{"compound": "a single Ti adatom at an A step (with a square microfacet) of Ag(111)", "method": "transition-state theory on r2SCAN+rVV10", "remark": "this method missed its lab check on barriers; the adatom is metastable, as it's lower once it enters or rearranges the surface; the prefactor is assumed, and may be tenfold off", "rate per path of descending the step by exchange (25 °C) [s⁻¹]": 9.3e+08, "rate per path of descending the step by exchange (100 °C) [s⁻¹]": 4.3e+09, "rate per path of descending the step by exchange (250 °C) [s⁻¹]": 2.4e+10, "rate per path of descending the step by exchange (400 °C) [s⁻¹]": 6.3e+10}